Calculations on a Zn atom (neighbours O at 1.89, 1.92, 2.00 and 2.01 Å; nearest metal Ga at 2.73 Å; 2.33 Å from the defect) at interstitial H (charge 0; as H on metal; nearest metals Zn at 1.7 Å, Zn at 2.3 Å, Zn at 2.9 Å, Ga at 3.1 Å and In at 3.4 Å) in InGaZnO4 in a low-density amorphous state at 5.24 g/cm³ with LAK on r²SCAN geometries (remark: a learned potential made the glass; the isotropic part lacks core polarization; this form is never the stable one in HSE06) yield an isotropic ⁶⁷Zn hyperfine coupling of -13.3 MHz, a principal ⁶⁷Zn hyperfine value (smallest in size) of -12.4 MHz, a principal ⁶⁷Zn hyperfine value (middle in size) of -13.1 MHz and a principal ⁶⁷Zn hyperfine value (largest in size) of -14.4 MHz.